- Sc4Zn3Ge (R-3m): r²SCAN shear elastic modulus 46.7 GPa, Young's modulus 118 GPa, Poisson's ratio 0.27, density ρ 5.06 g cm⁻³, incompressibility K 84.4 GPa, universal elastic anisotropy (AU) 1.6
- As2TeSe2 (C2/m): r2SCAN+rVV10 shear elastic modulus 18.2 GPa, Young's modulus 44.5 GPa, Poisson's ratio 0.22, density ρ 5.55 g cm⁻³, incompressibility K 23.1 GPa, universal elastic anisotropy (AU) 2.0
- Sr2SbAs2 (P4/mbm): r2SCAN+rVV10 shear elastic modulus 11.9 GPa, Young's modulus 33.0 GPa, Poisson's ratio 0.39, density ρ 5.39 g cm⁻³, incompressibility K 50.3 GPa, universal elastic anisotropy (AU) 16
- Sc2WMn3 (C2/m): r²SCAN shear elastic modulus 50.7 GPa, Young's modulus 125 GPa, Poisson's ratio 0.24, density ρ 7.24 g cm⁻³, incompressibility K 79.1 GPa, universal elastic anisotropy (AU) 0.19
- Ca2ScHfBi4 (P2/m): r2SCAN+rVV10 shear elastic modulus 25.4 GPa, Young's modulus 65.5 GPa, Poisson's ratio 0.29, density ρ 7.98 g cm⁻³, incompressibility K 52.0 GPa, universal elastic anisotropy (AU) 2.2
- distorted inverse spinel lithium copper vanadate: r²SCAN shear elastic modulus 52.2 GPa, Young's modulus 134 GPa, Poisson's ratio 0.28, density ρ 4.34 g cm⁻³, incompressibility K 91.1 GPa, universal elastic anisotropy (AU) 1.1
- Mg10Ir19B16 (I-43m): r²SCAN shear elastic modulus 69.3 GPa, Young's modulus 188 GPa, Poisson's ratio 0.35, density ρ 11.4 g cm⁻³, incompressibility K 213 GPa, universal elastic anisotropy (AU) 0.18
- Ca3Au4Al4 (I-43m): r²SCAN shear elastic modulus 16.9 GPa, Young's modulus 47.2 GPa, Poisson's ratio 0.40, density ρ 6.98 g cm⁻³, incompressibility K 76.0 GPa, universal elastic anisotropy (AU) 1.5